Simulation summary

Task: estimate the DFT-LDA result for a C2 Mo1 S2 W1(010) slab (space group Cm) (5.6 Å thick).
Answer: surface energy per unit area 0.15 J/m2

Q: What does PET-OMat-S (machine-learned potential) give for a Co1 Fe1 Si2(100) slab (space group P21) (4.4 Å thick)?
A: The surface energy per unit area is 2.13 J/m2.

Task: estimate the MACE-MPA-0 (machine-learned potential) result for a Fe1 Mn1 Te2(10-10) slab (space group P-3m1) (10.6 Å thick).
Answer: surface energy per unit area 0.30 J/m2

Q: What does DFT (PBEsol) give for a Ga1 P1(110) slab (7.8 Å thick)?
A: The surface energy per unit area is 0.86 J/m2.
Measurements on it find a surface energy of 1.5 J/m² (single crystal, (110) face, indentation bend fracture).

Task: estimate the PET-OMAD-S (machine-learned potential) result for an Al1 In2 P3(010) slab (space group Imm2) (12.2 Å thick).
Answer: surface energy per unit area 0.73 J/m2

Q: What does SevenNet-l3i5 (machine-learned potential) give for a FeSi-type RuSi(001) slab (space group P213) (11.7 Å thick)?
A: The surface energy per unit area is 1.80 J/m2.

Task: estimate the DFT (r2SCAN) result for an Ag1 Ni1(11-20) slab (space group P-6m2) (4.0 Å thick).
Answer: surface energy per unit area 1.29 J/m2

Q: What does DFT (PBEsol) give for an Al5 As1 P4(100) slab (space group Imm2) (7.8 Å thick)?
A: The surface energy per unit area is 0.94 J/m2.

Task: estimate the PET-OMat-S (machine-learned potential) result for a Nb1 P1(110) slab (space group I41md) (10.6 Å thick).
Answer: surface energy per unit area 2.14 J/m2

Q: What does PW91 give for a rock salt NaF(001) slab (7.0 Å thick)?
A: The surface energy per unit area is 0.27 J/m2.

Q: What does DFT-LDA give for a rock salt TaC(110) slab (15.7 Å thick) (remark: doubtful: it includes the strain energy of another functional's geometry)?
A: The surface energy per unit area is 3.90 J/m2.
When TaC (phase not stated) is measured, the mean surface energy is 1.29 J/m² (1373 K).

Q: What does PBE+rVV10L give for the (11-20) surface of MgBi2TiO6 (space group R-3) (11.3 Å film) (remark: doubtful: it includes the strain energy of another functional's geometry)?
A: The surface energy per unit area is 1.02 J/m2.

Task: estimate the PBEsol+D3 result for an Al1 Ga1 S3(100) slab (space group C2/m) (22.7 Å thick) (remark: doubtful: it includes the strain energy of another functional's geometry).
Answer: surface energy per unit area 0.42 J/m2

Task: estimate the DFT (PBE) result for a C3 Nb1 Ta2(100) slab (space group C2/m) (6.7 Å thick) (remark: doubtful: it includes the strain energy of another functional's geometry).
Answer: surface energy per unit area 1.60 J/m2

Task: estimate the MEAM (force field) result for a hexagonal close-packed Y(11-20) slab (9.0 Å thick).
Answer: surface energy per unit area 1.62 J/m2

Q: What does MACE-MPA-0 (machine-learned potential) give for a Co2 Fe3 Pd1(100) slab (space group Cmmm) (8.0 Å thick)?
A: The surface energy per unit area is 1.89 J/m2.

Q: What does PET-MAD-S 1.6 (machine-learned potential) give for an As1 Ga1(110) slab (10.2 Å thick)?
A: The surface energy per unit area is 0.67 J/m2.
In experiments on the (110) surface of As1 Ga1 (F-43m), the surface energy is 0.76 J/m² ((110) face, fracture surface energy).

Task: estimate the vdW-DF-C09 result for a Ni2 Pt1(100) slab (space group Immm) (6.7 Å thick).
Answer: surface energy per unit area 2.99 J/m2

Q: What does PET-OMAD-S (machine-learned potential) give for an As2 Ca1 Pd2(100) slab (space group I4/mmm) (6.4 Å thick)?
A: The surface energy per unit area is 0.83 J/m2.

Task: estimate the DFT (PBEsol) result for the (11-20) surface of PbSn (space group R-3m) (10.2 Å film).
Answer: surface energy per unit area 0.42 J/m2

Task: estimate the AM05 result for a fluorite-type CoSi2(111) slab (space group Fm-3m) (15.3 Å thick) (remark: doubtful: it includes the strain energy of another functional's geometry).
Answer: surface energy per unit area 1.78 J/m2

Task: estimate the PET-OMAD-S+D3(BJ) (machine-learned potential) result for a Mg1 Se2 Zn1(11-20) slab (space group R3m) (8.3 Å thick).
Answer: surface energy per unit area 0.65 J/m2

Q: What does DFT (PBEsol) give for a Fe1 Ga3(001) slab (space group P42/mnm) (9.7 Å thick) (remark: doubtful)?
A: The surface energy per unit area is 2.04 J/m2.

Task: estimate the BLYP result for an Al1 N2 Sc1(11-20) slab (space group R-3m) (4.5 Å thick) (remark: doubtful: it includes the strain energy of another functional's geometry).
Answer: surface energy per unit area 2.62 J/m2

Q: What does DFT (PBEsol) give for the (11-20) surface of Ni2AsSb (space group P-6m2) (3.8 Å film)?
A: The surface energy per unit area is 0.81 J/m2.

Task: estimate the SevenNet-l3i5 (machine-learned potential) result for a Li3 O6 Sb1 Zn2(010) slab (space group C2/m) (9.2 Å thick).
Answer: surface energy per unit area 0.89 J/m2

Task: estimate the PBE+D3 result for an α-AlH3(11-20) slab (9.0 Å thick) (remark: doubtful: it includes the strain energy of another functional's geometry).
Answer: surface energy per unit area 0.74 J/m2

Q: What does DFT-LDA give for an alpha-ThSiO4(100) slab (10.7 Å thick) (remark: doubtful: it includes the strain energy of another functional's geometry)?
A: The surface energy per unit area is 0.99 J/m2.

Task: estimate the PET-MAD-S 1.6 (machine-learned potential) result for an As1 In1 Pd2(100) slab (space group Pmn21) (5.3 Å thick).
Answer: surface energy per unit area 1.08 J/m2

Task: estimate the DFT (PBE) result for an antifluorite Rb2Se(111) slab (18.4 Å thick).
Answer: surface energy per unit area 0.14 J/m2

Task: estimate the DFT (PBE) result for the (11-20) surface of HgSnCO (space group R3m) (7.2 Å film).
Answer: surface energy per unit area 0.90 J/m2

Q: What does PET-OMAD-S (machine-learned potential) give for a Ge1 Sb2 Te4(10-11) slab (space group R-3m) (3.7 Å thick)?
A: The surface energy per unit area is 0.41 J/m2.